Simulation summary

GaAs grown in a hydrogen ambient (10^−1 bar, 475 °C, anion share 0.33) with Zn at a doping level of 10^17 cm⁻³ and given a post-growth anneal at 475 °C | HSE (33% exact exchange) with charged-cell correction | acceptor depth 0.0236 eV
GaSb, doped with 10^19.35 cm⁻³ Zn, grown at 690 °C with anion share 0.72 and 10^−2 bar of hydrogen, annealed at 450 °C | VASP (PBEsol) | base-10 logarithm of the hole concentration per cm³ 19.53 | acceptor depth 0.0105 eV | log10 of the compensating charge density in cm⁻³ 14.71 | supersaturation in energy terms -0.744 eV